First-principles data

crystal & system & theory & remark & shortest S(adsorbate)-Co(surface) bond length [Å] & largest change in S-C bond length on adsorption [Å] & largest change in S-H bond length on adsorption [Å] \\
\hline
BuSH adsorbed on bare Co(0001) & molecular adsorption, coverage 1.19 nm⁻² & r²SCAN+rVV10 & at best metastable, as a reacted form is lower in r2SCAN+rVV10 & 2.19 & 0.030 & 0.015 \\